Within PBEsol at r2SCAN's lattice, the (H(i) + Mg(Si)) complex in 4H-SiC (4H host, defect with charge -1 and Cs point-group symmetry) is found to have a bond length H-C (at the defect) of 1.113 Å.